First-principles data

## CH2CHCHC adsorbed on Al/Cu-terminated η2-CuAl(001) (axes b < c < a)
rev-vdW-DF2 results
q_ads (Bader): -2.24 e
ΔWF on adsorption, 1.23 nm² per adsorbate: 0.11 eV
harmonic ν_max of the adsorbate: 3028 cm⁻¹

## oxygen vacancy close to the interface between SiO₂ and the polar faces of 4H-SiC (model 3), 0.6 Å into the amorphous SiO2 from interface 2, the C face, (000-1), of 4H-SiC against SiO2, total charge 0, reaction: Si-C + H2 → Si-H + H-C
HISS results
remark: one path at one site in one model; may include a change elsewhere in the stack; not checked against measurements
IS energy referenced to the separated reactants, neutral site and gas-phase H₂: 0.10 eV
transition-state energy, E_TS, with the bare neutral site and H₂ in the gas phase as the energy zero: 3.04 eV
energy of the reaction-path end point relative to the neutral site and H₂ at infinite separation: 0.43 eV

## a bilayer of MoSSe (Se-Mo-S from the bottom) on MoSSe (S-Mo-Se from the bottom) sliding from AbA BcB to AbA CaC stacking, at -4% biaxial strain, sites lettered from the bottom, anions in capitals
DFT (LDA) results
remark: not checked against measurements
formation energy of a shear domain wall within the FK model: 1.039 eV/nm
E_DW (tensile wall, FK model): 1.641 eV/nm
width of a tensile domain wall in the Frenkel–Kontorova model: 7.29 nm

## TiN/o-HfO₂/TiN stack in short circuit ((001)-oriented Pca2_1 film, Ti-terminated (111) electrodes), 8 cation planes thick, rock-salt TiN strained to fit the film, abrupt single-domain model, polarization counted from cubic fluorite, with 1 O removed for each outermost cation at its top interface, polarized away from the top interface, at the interface that the polarization points away from
r2SCAN+rVV10 results
remark: not checked against measurements
interplanar distance from the film's interfacial cation layer to the nearest electrode plane: 2.69 Å
intralayer buckling of the electrode's 1st layer: 0.04 Å
Bader charge per unit area of the electrode half nearer the interface: 0.54 e/nm²

## CoCp2 adsorbed on hydroxylated bixbyite Y2O3(111), with 3.1 bridging OH per nm², coverage 0.52 × 10¹⁴ cm⁻², molecular state
ωB97M-V//r2SCAN+rVV10 results
remark: not checked against measurements
adsorption energy E_ads (negative = exothermic): -0.99 eV

## a-GaZnO (Ga:Zn = 5:1), O atom (neighbours Ga at 1.83 Å (which has 4 O), Ga at 1.95 Å (5 O), Zn at 2.07 Å (4 O)), defect-free quenched configuration #3, spectral broadening 1 eV, measured ZnO peak used as the energy calibration standard
r2SCAN with a full core hole results
remark: such values missed their lab check; a learned potential made the glass
O K-edge absorption onset at a cross section of 0.25 Mb: 532.48 eV
centre of gravity of the oxygen K-edge X-ray absorption spectrum over 528–548 eV: 538.33 eV
O K-edge XANES peak energy (peak 1 of 3): 534.3 eV
O K-edge XAS peak position (peak 2 of 3): 538.1 eV
position of the 3rd of 3 oxygen K-edge X-ray absorption peaks: 540.7 eV

## Si vacancy close to the interface between pseudomorphic Si and the underlying Si₀.₇₅Ge₀.₂₅(001), 7.4 Å deep on the Si side of interface 1, 4 Si bonds at the site
TASK results
remark: one site in one model; shallow levels aren't counted
stable charge state at the VBM of Si₀.₇₅Ge₀.₂₅: 0.00 e
stable charge state for the Fermi level at the Si₀.₇₅Ge₀.₂₅ conduction band minimum: -2 e

## interstitial Ga near the interface of amorphous Al2O3 on amorphous InGaZn4O7, 0.2 Å into the amorphous Al2O3 from interface 1, bonded to 4 O at charge +3, bonded to 3 O + 2 Zn at charge +1
DFT-HSE06 results
remark: one site in one model; this method missed its lab check
isotropic 69Ga hyperfine splitting constant of the atom bearing the most spin density, in the +2 charge state: 2593.8 MHz